First-principles data

P21/m ZrS3(001) on P42/mnm TiO2(110) was studied in r²SCAN+rVV10, where its interfacial work of separation equals 0.258 J/m2, its smallest cross-interface atomic separation equals 2.90 Å and its interface dipole equals 0.0438 eV. monolayer ZrS₃ supported on W(100) was studied in r²SCAN+rVV10 with HSE06 band edges (remark: the sheet didn't stay whole; this method failed a lab check: a barrier's change between two contacts, against spectra), where its n-type Schottky barrier equals -0.0412 eV and its p-type Schottky barrier equals 2.07 eV. Within DFT-r2SCAN, a (121) slab of forsterite (Mg₂SiO₄) is found to have an E_surf of 1.53 J/m2. the Ta(110)/rock salt-type MgO(001) interface was studied in r²SCAN+rVV10 (remark: this method failed a lab check: a work of adhesion's change between two substrates), where its interfacial work of separation equals 0.920 J/m2, its min(W_sep, 2γ_metal) equals 0.923 J/m2 and its contact angle θ equals 133 deg. SrHfO₃(001) on top of GaAs(110) was studied in r²SCAN+rVV10 with HSE06 band edges, where its valence-band edge of SrHfO₃ above that of GaAs equals -3.65 eV and its conduction-band edge of SrHfO₃ above that of GaAs equals 0.786 eV. Within r²SCAN+rVV10, Pt(110)/hexagonal Si₃N₄(10-10), coincidence cell 2 is found to have a smallest cross-interface atomic separation of 2.03 Å and an interface dipole of -1.34 eV. Within r²SCAN+rVV10, P(010)/TlInTe₂(100) is found to have an interfacial work of separation of 0.215 J/m2, a smallest cross-interface atomic separation of 3.52 Å and an interface dipole of -0.0495 eV. Bi₂Ru₂O₇(100) on CaHCl(001) was studied in r²SCAN+rVV10 with HSE06 band edges (remark: this method failed a lab check: a barrier's change between two metals on one substrate), where its n-type Schottky barrier equals 2.38 eV and its p-type Schottky barrier equals 2.54 eV. Within r²SCAN+rVV10 with HSE06 band edges, a vertical Mo₀.₅W₀.₅S₂/ZrSe₂ heterostructure of monolayers (remark: this method failed a lab check: barrier for holes) is found to have a valence-band edge of ZrSe₂ above that of Mo₀.₅W₀.₅S₂ of 0.0803 eV. Within r²SCAN+rVV10 with HSE06 band edges, the Ir(111)/orthorhombic perovskite-type CaSnO₃(001) interface is found to have an n-type Schottky barrier of 1.22 eV. Within r²SCAN+rVV10, ErSb(100)/Zr₃GeO₈(001) is found to have a smallest cross-interface atomic separation of 2.03 Å and an interface dipole of -0.177 eV. Tm₂O₂S(0001) on top of Si(111), coincidence cell 3 was studied in r²SCAN+rVV10 with HSE06 band edges (remark: 4f levels left out), where its valence-band edge of Tm₂O₂S above that of Si equals -2.58 eV and its conduction-band edge of Tm₂O₂S above that of Si equals 0.433 eV.